Calculated properties

Within DFT-PBEsol, orthorhombic TaNbSb2(010) [Imm2] (thickness t = 5.6 Å) is found to have a specific surface energy of 1.80 J m⁻².

monoclinic CSi2N4(010) [P21/m] (thickness t = 6.9 Å) was studied in DFT-PBE (remark: doubtful: it includes the strain energy of another functional's geometry), where its specific surface energy equals 1.65 J m⁻².

cubic silver(001) [Fm-3m] (thickness t = 8.1 Å) was studied in DFT-PBE (remark: doubtful: it includes the strain energy of another functional's geometry), where its specific surface energy equals 0.93 J m⁻². When Ag (Fm-3m) is measured, the mean surface energy is 1.14 J/m².

The (010) surface of GeSi4C [Cm] (5.4 Å film) was studied in DFT-PBEsol, where its specific surface energy equals 1.45 J m⁻².

Within DFT-PBEsol, Bh-ordered CoPt(11-20) (thickness t = 6.7 Å) is found to have a specific surface energy of 2.48 J m⁻².

tetragonal BaZnAsF(100) [P4/nmm] (thickness t = 4.2 Å) was studied in DFT (LDA) (remark: doubtful: it includes the strain energy of another functional's geometry), where its specific surface energy equals 0.72 J m⁻².

Within DFT-PBE, the (110) surface of Ba2YTaO6 [Fm-3m] (6.0 Å film) is found to have a specific surface energy of 1.21 J m⁻².

orthorhombic Pb2SnSeTe2(100) [Imm2] (thickness t = 6.7 Å) was studied in DFT-PBE (remark: doubtful: it includes the strain energy of another functional's geometry), where its specific surface energy equals 0.48 J m⁻².

Within MACE-MPA-0 (machine-learned potential), tetragonal RhCoAl2(110) [P4/mmm] (thickness t = 8.3 Å) is found to have a specific surface energy of 1.94 J m⁻².

C11b TaNi2(110) (thickness t = 6.7 Å) was studied in DFT-PBE, where its specific surface energy equals 2.10 J m⁻².

Within DFT-PBE, tetragonal silicon diselenide(110) [I-42d] (thickness t = 12.1 Å) is found to have a specific surface energy of 0.45 J m⁻².

tetragonal ZrTi2N2O(110) [I4mm] (thickness t = 10.9 Å) was studied in DFT-r2SCAN, where its specific surface energy equals 1.24 J m⁻².